Formula & Symmetry & Functional & Calculated density [g/cm3] & Formation energy ΔE$_{cp}$ relative to the most competing phases [meV atom⁻¹] & Cohesive energy [eV/atom] & N(E$_F$) [per eV per atom] & experiment \\
\hline
Ni2B & Pa-3 & r2SCAN & 7.66 & 132 & 5.32 & 0.37 & Ni2B (CuAl2 type, I4/mcm): density 7.9 g/cm³ \\